Within r²SCAN+U, doubly ordered perovskite NaYNiWO6 is found to have a nearest neighbours (W–O) of 1.81 Å, a nearest neighbours (Ni–O) of 2.05 Å, a nearest neighbours (Y–O) of 2.25 Å and a nearest neighbours (Na–O) of 2.29 Å.
lutetium oxysulfide (P-3m1) was studied in r2SCAN meta-GGA, where its nearest neighbours (Lu–O) equals 2.21 Å and its nearest neighbours (Lu–S) equals 2.81 Å.
the calcium manganese tin oxide CaMn2SnO6 (R3) was studied in r²SCAN+U, where its nearest neighbours (Mn–O) equals 1.90 Å, its nearest neighbours (Sn–O) equals 2.06 Å and its nearest neighbours (Ca–O) equals 2.28 Å.
YPSe3S (P-1) was studied in r²SCAN+rVV10, where its nearest neighbours (P–S) equals 2.07 Å, its nearest neighbours (P–Se) equals 2.16 Å and its nearest neighbours (Y–S) equals 2.81 Å.
the lanthanum hydride La2H5 (I4_1/amd) was studied in r2SCAN meta-GGA, where its nearest neighbours (La–H) equals 2.40 Å and its nearest neighbours (H–H) equals 2.50 Å.
Ba5Y2Al2ZrO13 (P63/mmc) was studied in r2SCAN meta-GGA, where its nearest neighbours (Al–O) equals 1.72 Å, its nearest neighbours (Zr–O) equals 2.09 Å, its nearest neighbours (Y–O) equals 2.23 Å and its nearest neighbours (Ba–O) equals 2.75 Å.
Within r2SCAN meta-GGA, Ca3Sn2O7 (Cmcm) is found to have a nearest neighbours (Sn–O) of 2.04 Å and a nearest neighbours (Ca–O) of 2.22 Å.
Within r²SCAN+rVV10, Ba2Ca2SbAsO (I4mm) is found to have a nearest neighbours (Ca–O) of 2.39 Å, a nearest neighbours (Ba–O) of 2.74 Å, a nearest neighbours (Ca–As) of 3.17 Å and a nearest neighbours (Ca–Sb) of 3.29 Å.
cubic antiperovskite Ca3SnO was studied in r2SCAN meta-GGA, where its nearest neighbours (Ca–O) equals 2.41 Å and its nearest neighbours (Ca–Sn) equals 3.41 Å.
pyrochlore Tl2Mn2O7 was studied in r²SCAN+U, where its nearest neighbours (Mn–O) equals 1.91 Å and its nearest neighbours (Tl–O) equals 2.15 Å.
Magnéli phase V5O9 (P-1) was studied in r²SCAN+U, where its nearest neighbours (V–O) equals 1.72 Å.
Within r2SCAN meta-GGA, TlAs2O6 (P-31m) is found to have a nearest neighbours (As–O) of 1.80 Å and a nearest neighbours (Tl–O) of 2.28 Å.
Within r²SCAN+U, Ca2Ni9O13 (C2/m) is found to have a nearest neighbours (Ni–O) of 1.88 Å and a nearest neighbours (Ca–O) of 2.25 Å.
Within r2SCAN meta-GGA, CuHg2BSe4 (I-4) is found to have a nearest neighbours (B–Se) of 2.08 Å, a nearest neighbours (Cu–Se) of 2.40 Å and a nearest neighbours (Hg–Se) of 2.66 Å.
the rubidium strontium chromium oxide Rb2SrCr2O8 (R-3m) was studied in r2SCAN meta-GGA, where its nearest neighbours (Cr–O) equals 1.62 Å, its nearest neighbours (Sr–O) equals 2.61 Å and its nearest neighbours (Rb–O) equals 2.75 Å.
YAg(CO3)2 (C2/c) was studied in r2SCAN meta-GGA, where its nearest neighbours (C–O) equals 1.26 Å, its nearest neighbours (Ag–O) equals 2.23 Å and its nearest neighbours (Y–O) equals 2.24 Å.
CdI2-type manganese(II) iodide was studied in r²SCAN+U+rVV10, where its nearest neighbours (Mn–I) equals 2.92 Å.
KAs4O6Br (P6/mmm) was studied in r²SCAN+rVV10, where its nearest neighbours (As–O) equals 1.80 Å, its nearest neighbours (K–O) equals 3.07 Å and its nearest neighbours (As–Br) equals 3.55 Å.
Li2EuSiO4 (P3121) was studied in r2SCAN meta-GGA, where its nearest neighbours (Si–O) equals 1.64 Å, its nearest neighbours (Li–O) equals 1.93 Å and its nearest neighbours (Eu–O) equals 2.55 Å.
Within r²SCAN+rVV10, InTeS (Cmcm) is found to have a nearest neighbours (In–S) of 2.60 Å and a nearest neighbours (Te–Te) of 2.88 Å.
Within r2SCAN meta-GGA, Lu2CuO4 (I4/mmm) is found to have a nearest neighbours (Cu–O) of 1.90 Å and a nearest neighbours (Lu–O) of 2.20 Å.
Within r2SCAN meta-GGA, the rubidium barium chromium oxide Rb2BaCr2O8 (R-3m) is found to have a nearest neighbours (Cr–O) of 1.63 Å, a nearest neighbours (Ba–O) of 2.75 Å and a nearest neighbours (Rb–O) of 2.87 Å.
Within r2SCAN meta-GGA, Pr2Ta2O7Cl2 (C2/m) is found to have a nearest neighbours (Ta–O) of 1.91 Å, a nearest neighbours (Pr–O) of 2.44 Å and a nearest neighbours (Pr–Cl) of 2.88 Å.
Within r²SCAN+U, the lanthanum molybdenum oxide La3MoO7 (Pmn2_1) is found to have a nearest neighbours (Mo–O) of 1.89 Å and a nearest neighbours (La–O) of 2.34 Å.